Computed values

| Crystal | Space group | Case | Theory | Result |
|---|---|---|---|---|
| CoNi4Si10(100) slab | C2/m, No. 12 | 11.0 Å thick film | PBE | mean distance to the nearest neighbour 2.309 Å; distance between the film's outermost nuclei 9.833 Å; shortest distance between two atoms 2.268 Å |
| Pd4Se(001) slab | P-42_1c, No. 114 | 11.3 Å thick film | PBEsol | surface energy 1.42 J/m2 |